Compound & Symmetry & Functional & V/N [Å³/atom] \\
\hline
LuZnAsO & R-3m & r2SCAN & 16.7 \\
GeSi$_3$ & P$\bar{6}$m2 & GFN1-xTB (tight binding) & 22.6 \\